Calculated properties

NaPO3NH3 (P63) was studied in r²SCAN, where its ion-clamped dielectric constant equals 2.41, its frequency of the lowest-lying optic mode at the zone centre equals 127 cm⁻¹, its highest Γ-point phonon frequency including LO–TO splitting equals 3130 cm⁻¹ and its mean polar phonon frequency equals 256 cm⁻¹. ThZnSbP (P3m1) was studied in HSE06, where its ion-clamped dielectric constant equals 13.41, its frequency of the lowest-lying optic mode at the zone centre equals 65 cm⁻¹ and its highest Γ-point phonon frequency including LO–TO splitting equals 335 cm⁻¹. Within r²SCAN, Ho2ZnTiO6 (P21/c) is found to have an ion-clamped dielectric constant of 4.85, a frequency of the lowest-lying optic mode at the zone centre of 74 cm⁻¹, a highest Γ-point phonon frequency including LO–TO splitting of 696 cm⁻¹ and a mean polar phonon frequency of 202 cm⁻¹. Ba2ZnF6 (I4/mmm) was studied in r²SCAN, where its ion-clamped dielectric constant equals 2.52, its frequency of the lowest-lying optic mode at the zone centre equals 69 cm⁻¹ and its highest Γ-point phonon frequency including LO–TO splitting equals 502 cm⁻¹.